First-principles data

Calculations on an ordered substitutional alloy with Zn occupying 1/16 of the Ru sites in ruthenium metal (Ru) (P63/mmc) (cell formula Ru15Zn, SG P-6m2, charge 0, tensile axis [0001], other σij = 0) with DFT (r2SCAN) (remark: run without spin, though a magnetic state lies lower at the highest stress) yield a transverse strain (perpendicular to the load and to [2-1-10], at 1% tensile strain) of -0.3 %, a transverse strain (perpendicular to the load and to [2-1-10], at 2.5% tensile strain) of -0.6 %, a transverse strain (perpendicular to the load and to [2-1-10], at 5% tensile strain) of -1.1 %, a transverse strain (perpendicular to the load and to [2-1-10], at 7.5% tensile strain) of -1.5 %, a transverse strain (perpendicular to the load and to [2-1-10], at 10% tensile strain) of -2.0 % and a transverse strain (perpendicular to the load and to [2-1-10], at 12.5% tensile strain) of -2.4 %.
Calculations on stannic oxide (SnO2) (P42/mnm) (rutile structure, uniaxial tensile stress along [110]) with DFT (r2SCAN) (remark: past the first instability in r2SCAN) yield a transverse strain (perpendicular to the load and to [001], at 10% tensile strain) of 1.3 %, a transverse strain (perpendicular to the load and to [001], at 12.5% tensile strain) of 1.7 %, a transverse strain (perpendicular to the load and to [001], at 15% tensile strain) of 2.1 %, a transverse strain (perpendicular to the load and to [001], at 17.5% tensile strain) of 2.6 % and a transverse strain (perpendicular to the load and to [001], at 20% tensile strain) of 3.0 %.
Calculations on P (Cmce) (black-phosphorus-type structure, axes a < c < b, in tension along [100], other stresses relaxed) with r2SCAN+rVV10 (remark: past the first instability in r2SCAN+rVV10) yield a transverse strain (along [010], at 22.5% tensile strain) of -5.4 %, a transverse strain (along [010], at 25% tensile strain) of -6.5 %, a transverse strain (along [010], at 27.5% tensile strain) of -7.2 % and a transverse strain (along [010], at 30% tensile strain) of -8.1 %.
With DFT (r2SCAN), we obtain for vanadium (V) (Im-3m) (under uniaxial tension along [111], all other stress components relaxed) (remark: past the first instability in r2SCAN) a transverse strain (perpendicular to the load and to [1-10], at 27.5% tensile strain) of -7.7 %, a transverse strain (perpendicular to the load and to [1-10], at 30% tensile strain) of -8.1 %, a transverse strain (perpendicular to the load and to [1-10], at 32.5% tensile strain) of -8.5 %, a transverse strain (perpendicular to the load and to [1-10], at 35% tensile strain) of -8.9 %, a transverse strain (perpendicular to the load and to [1-10], at 37.5% tensile strain) of -9.4 % and a transverse strain (perpendicular to the load and to [1-10], at 40% tensile strain) of -9.8 %.
With DFT (r2SCAN), we obtain for vanadium disilicide (VSi2) (P6222) (C40 structure, uniaxial tension along [0001], all other stress components relaxed) (remark: run without spin, though a magnetic state lies lower at the highest stress) a transverse strain (along [2-1-10], at 15% tensile strain) of -1.9 %, a transverse strain (along [2-1-10], at 17.5% tensile strain) of -2.1 %, a transverse strain (along [2-1-10], at 20% tensile strain) of -2.4 %, a transverse strain (along [2-1-10], at 22.5% tensile strain) of -2.6 % and a transverse strain (along [2-1-10], at 25% tensile strain) of -2.9 %.
Calculations on niobium mononitride (NbN) (Fm-3m) (under uniaxial compression along [111], all other stress components relaxed) with DFT (r2SCAN) (remark: in r2SCAN the structure is unstable, or nearly so, even before it's strained) yield a transverse strain (perpendicular to the load and to [1-10], at 20% compressive strain) of 9.5 %.
With DFT (r2SCAN), we obtain for AlAs (F-43m) (under a constant hydrostatic pressure of 4 GPa, in tension along [100], other stresses relaxed, stress and strain counted from the hydrostatic state) a transverse strain (along [010], at 15% tensile strain) of -4.2 %, a transverse strain (along [010], at 17.5% tensile strain) of -4.6 %, a transverse strain (along [010], at 20% tensile strain) of -5.0 %, a transverse strain (along [010], at 22.5% tensile strain) of -5.4 % and a transverse strain (along [010], at 25% tensile strain) of -5.6 %.
Calculations on InAs (F-43m) (under a constant hydrostatic tension of 2 GPa, in tension along [100], other stresses relaxed, stress and strain counted from the hydrostatic state) with DFT (r2SCAN) yield a transverse strain (along [010], at 15% tensile strain) of -3.6 %, a transverse strain (along [010], at 17.5% tensile strain) of -4.0 %, a transverse strain (along [010], at 20% tensile strain) of -4.3 %, a transverse strain (along [010], at 22.5% tensile strain) of -4.7 %, a transverse strain (along [010], at 25% tensile strain) of -5.0 % and a transverse strain (along [010], at 27.5% tensile strain) of -5.3 %.